1. TaRuNiCu (I-4m2, No. 119): PBEsol mean ρ_0 × λ over crystal directions 10.04 10⁻¹⁶ Ω m², basal-plane ρλ 13.08 10⁻¹⁶ Ω m², c-axis resistivity scaling figure of merit (ρ_0λ) 6.852 10⁻¹⁶ Ω m², Poisson's ratio ν_H in the Hill approximation 0.348, longitudinal wave velocity of the polycrystalline aggregate 5.251 km s⁻¹, transverse wave speed c_T in a polycrystalline solid 2.535 km s⁻¹